First-principles data

free-standing (100) slab of monoclinic (P21/c) HfO$_{2}$ with 4 cation layers, adsorbate-free by PBEsol on r2SCAN+rVV10 geometries (remark: not checked against measurements) -> surface formation energy (mean of both faces) 1.81 J/m², E − E(bulk monoclinic P21/c) 767.9 meV per cation, vacuum-level difference ΔE$_{vac}$ between the two sides (absolute value) 0.00 eV